Calculated properties

r2SCAN predicts that PdPt3SiGe3 [Pm] has a density of states within about 0.2 eV of the Fermi level of 0.263 states/eV per atom.
PBE gives Ag5Eu [P6/mmm] (ε_biax = +1% in the (0001) plane, all other strains zero) (remark: doubtful) a density of states within about 0.2 eV of the Fermi level of 0.888 states/eV per atom and a spin polarisation near the Fermi level of 53.97 %.
PBEsol predicts that MoZr2N3 [P-3m1] has a density of states within about 0.2 eV of the Fermi level of 0.490 states/eV per atom.
r2SCAN predicts that InSe [Fm-3m] (on the lattice of InTe) has a density of states within about 0.2 eV of the Fermi level of 0.595 states/eV per atom and a mean Fermi velocity of 6.976 10⁵ m/s.
LDA gives a 2D form of NbSe2 (both in-plane lattice constants changed by -0.75%) a density of states within about 0.2 eV of the Fermi level of 0.897 states/eV per atom, an energy relative to the unstrained cell of 1.462 meV/atom and a mean in-plane stress, positive in tension of -0.954 N/m.
PBEsol predicts that Al2NAs [P3m1] (constrained to the Ga2NAs lattice) has a density of states within about 0.2 eV of the Fermi level of 0.115 states/eV per atom.
r2SCAN+D3(BJ)-ATM predicts that ordered Ta0.4Nb0.6C [R-3m] has a density of states within about 0.2 eV of the Fermi level of 0.339 states/eV per atom.
PBE predicts that NiMo3 [Pm-3m] has a density of states within about 0.2 eV of the Fermi level of 0.853 states/eV per atom and a mean Fermi velocity of 5.089 10⁵ m/s.
PBEsol gives A15 GaV3 [Pm-3n] a density of states within about 0.2 eV of the Fermi level of 1.825 states/eV per atom.
LDA (VWN) predicts that HfS2 [P6_3/mmc] (remark: doubtful) has a density of states within about 0.2 eV of the Fermi level of 0.151 states/eV per atom.
LDA predicts that Hf5CN4 [R-3m] (under biaxial strain of -1.6% in the (0001) plane) has a density of states within about 0.2 eV of the Fermi level of 0.277 states/eV per atom.
PBE+D3 gives AlBiPAs [P3m1] (constrained to the InAlPAs lattice) a density of states within about 0.2 eV of the Fermi level of 0.283 states/eV per atom and a mean Fermi velocity of 5.064 10⁵ m/s.
PBE predicts that CdSc6B2Sb [P4/mmm] (uniaxially strained by +3.6% along [001], zero transverse strain) has a density of states within about 0.2 eV of the Fermi level of 0.665 states/eV per atom.
revPBE predicts that Hf6BSnSi [P-6] (constrained to the Ti6BSnSi lattice) has a density of states within about 0.2 eV of the Fermi level of 0.547 states/eV per atom.
PBE gives ReNbS2Se2 [P3m1] a density of states within about 0.2 eV of the Fermi level of 0.728 states/eV per atom, a spin polarisation near the Fermi level of 10.75 % and a largest spin moment on one atom of 0.226 μB.
PBEsol gives BaCaRuO4 [I4mm] (-3% biaxial strain in the (001) plane) a density of states within about 0.2 eV of the Fermi level of 0.415 states/eV per atom, an energy relative to the unstrained cell of 30.12 meV/atom and a mean in-plane stress, positive in tension of -12.83 GPa.
vdW-DF predicts that rhombohedral Bi (ε_biax = -1.5% in the (0001) plane, all other strains zero) has a density of states within about 0.2 eV of the Fermi level of 0.112 states/eV per atom, an energy relative to the unstrained cell of 4.335 meV/atom and a mean in-plane stress, positive in tension of -1.173 GPa.
revTPSS predicts that Ag4Pt [Im-3m] has a density of states within about 0.2 eV of the Fermi level of 0.258 states/eV per atom.
MS2 predicts that Ta3Nb2Ru5 [P2/m] has a density of states within about 0.2 eV of the Fermi level of 0.593 states/eV per atom.
PBE gives ScTe2Sb3Se [R3m] (ε_biax = -3% in the (10-10) plane, all other strains zero) (remark: doubtful) a density of states within about 0.2 eV of the Fermi level of 0.156 states/eV per atom.
SCAN gives alpha-Sn (uniaxial strain ε = +1.6% along [001]) a density of states within about 0.2 eV of the Fermi level of 0.103 states/eV per atom.
PBE predicts that ZrSi3C2Ge2 [P3m1] (at 10 GPa) has a density of states within about 0.2 eV of the Fermi level of 0.308 states/eV per atom.
rSCAN gives TiSi [Cmmm] a density of states within about 0.2 eV of the Fermi level of 0.542 states/eV per atom.
LAK gives CdPb2CuO4 [P4mm] (at 1 GPa) (remark: doubtful) a density of states within about 0.2 eV of the Fermi level of 0.172 states/eV per atom.
rSCAN gives HfTa [P-3m1] a density of states within about 0.2 eV of the Fermi level of 1.389 states/eV per atom and a mean Fermi velocity of 3.171 10⁵ m/s.
rev-vdW-DF2 predicts that Ag2Se [Cmce] has a density of states within about 0.2 eV of the Fermi level of 0.072 states/eV per atom.
r2SCAN gives In2EuAs2 [P6_3/mmc] (uniaxial strain ε = +2% along [1-100]) (remark: doubtful) a density of states within about 0.2 eV of the Fermi level of 0.084 states/eV per atom and a spin polarisation near the Fermi level of 90.29 %.
LDA gives GaPtAg2 [F-43m] a density of states within about 0.2 eV of the Fermi level of 0.317 states/eV per atom and a mean Fermi velocity of 10.82 10⁵ m/s.
r2SCAN predicts that Nb2TaCN2 [Imm2] (under biaxial strain of +2% in the (010) plane) has a density of states within about 0.2 eV of the Fermi level of 0.268 states/eV per atom.
PBEsol predicts that LaZnSbS [P4/nmm] has a density of states within about 0.2 eV of the Fermi level of 0.136 states/eV per atom.
PBEsol gives Ni2Pd2GeSi3 [Pm] (under biaxial strain of -1% in the (001) plane) a density of states within about 0.2 eV of the Fermi level of 0.349 states/eV per atom.
PBE predicts that Hf2ZrNbN4 [Cmmm] (-1.5% uniaxial strain along [001]) has a density of states within about 0.2 eV of the Fermi level of 0.362 states/eV per atom.